Simulation summary

r2SCAN gives Mg6CoFe16CrO31N (No. 1) a heat of formation of -1.89 eV per atom.